## B4PN3 [#44]
r2SCAN+rVV10 results
remark: doubtful: the cell and its end members may not have kept one structure
mixing enthalpy with respect to Fmm2 BN and Fmm2 BP: 314.3 meV per atom